crystal & space group & functional & remark & energy of mixing from InNbO4 and YNbO4 in the P2/c structure [meV/atom] \\
\hline
In1 Nb2 O8 Y1 & P2, #3 & PET-OMAD-S (machine-learned potential) & doubtful: the cell and its end members may not have kept one structure & 21.83 \\